Computed values

rev-vdW-DF2 gives an isolated sheet of CoSBr (space group C2/m) (1 layer) a formation energy of -0.54 eV/atom.
PBEsol gives Mg2La3Cd (space group Amm2) a formation energy of -0.11 eV/atom.
optB86b-vdW predicts that CoZrHfSi₂ (space group I4̄m2) (remark: doubtful: it includes the strain energy of another functional's geometry) has a formation energy of -0.48 eV/atom.
PBEsol predicts that La3Pd3PtGa4 (space group Imm2) has a formation energy of -0.83 eV/atom.
LDA predicts that ZrTa2WC4 (space group C2/m) (remark: doubtful: it includes the strain energy of another functional's geometry) has a formation energy of -0.55 eV/atom.
SevenNet-l3i5 (machine-learned potential) gives ordered InSb₂O₄Br₀.₅Cl₀.₅ (space group I4/mmm) a formation energy of -1.32 eV/atom.
HSE06 gives Nb₅Ta₄ (space group I4/mmm) (remark: doubtful: it includes the strain energy of another functional's geometry) a formation energy of 0.00 eV/atom.
PBEsol+D3(BJ) predicts that ordered Mg₀.₄Cd₀.₄Hg₀.₂S (space group Cm) (remark: doubtful: it includes the strain energy of another functional's geometry) has a formation energy of -0.89 eV/atom.
PBEsol gives NiRb₂Br₄Cl₂ (space group I4/mmm) a formation energy of -1.15 eV/atom.
r2SCAN predicts that Ir3SeSTe4 (space group Cm) has a formation energy of -0.37 eV/atom.
HSE06 gives ordered Mo₀.₅W₀.₅PdPt (space group Pmm2) (remark: doubtful: it includes the strain energy of another functional's geometry) a formation energy of -0.28 eV/atom.
PBEsol predicts that stannite HgCu₂GeTe₄ has a formation energy of -0.08 eV/atom.